First-principles data

When WVO4 in P2/m (+1.5% uniaxial strain along [001]) is calculated with DFT (r2SCAN), the D(E) averaged from about 0.4 eV below to about 0.4 eV above EF is 0.336 states/eV per atom and the largest single-site spin moment (m_max) is 1.451 Bohr magnetons.
We ran DFT-PBEsol on monoclinic Hf2ZrC3 in P2/m and found that its D(E) averaged from about 0.4 eV below to about 0.4 eV above EF is 0.146 states/eV per atom.
When orthorhombic Ti2Pt2GeSi in Pmn21 (+1% strain along the [010] axis, no transverse cell relaxation) is calculated with DFT (r2SCAN) (remark: doubtful: the average over energy may be far from the value at the Fermi level itself, and can even change the other way), the D(E) averaged from about 0.4 eV below to about 0.4 eV above EF is 0.389 states/eV per atom.
When hexagonal Re2S3Se in P-6m2 is calculated with rev-vdW-DF2, the D(E) averaged from about 0.4 eV below to about 0.4 eV above EF is 0.790 states/eV per atom.
When cubic MnSe2 in Pa-3 (+3% biaxial strain parallel to (001)) is calculated with DFT-PBE (remark: not the ground state), the D(E) averaged from about 0.4 eV below to about 0.4 eV above EF is 0.697 states/eV per atom, the DOS spin polarization near EF is -72.43 % and the largest single-site spin moment (m_max) is 1.215 Bohr magnetons. Measurements on unstrained MnSe2 (pyrite, Pa-3) find an ordered moment of 5 μB (for Mn).
We ran DFT (LDA) on orthorhombic Hf3TiSe8 in Cmmm (remark: doubtful) and found that its D(E) averaged from about 0.4 eV below to about 0.4 eV above EF is 0.493 states/eV per atom.
We ran DFT-PBE on monoclinic VNbO4 in Pc and found that its D(E) averaged from about 0.4 eV below to about 0.4 eV above EF is 0.386 states/eV per atom, its DOS spin polarization near EF is 74.66 % and its largest single-site spin moment (m_max) is 1.301 Bohr magnetons.
We ran DFT-PBE on hexagonal NbW2MoSe8 in P-6m2 (-3% biaxial strain parallel to (0001)) (remark: doubtful) and found that its D(E) averaged from about 0.4 eV below to about 0.4 eV above EF is 0.244 states/eV per atom.